Computed values

- ZnGaInO$_4$ [P2/m, monoclinic], defect pair of Sn replacing In and Zn on the Ga site, Ga and Zn ordered in rows, charge 0, on the In site with 6 O at 2.17 to 2.23 Å, atom: Zn with 5 O at 1.97 to 2.29 Å, part of the defect: r²SCAN ΔSCF (remark: such values missed their lab check, which had only other elements) Zn 2p BE shift vs. pristine crystal -0.25 eV, Zn 2p initial-state CLS vs. defect-free bulk -0.26 eV, core-hole screening component of the zinc 2p XPS chemical shift vs. the defect-free crystal 0.01 eV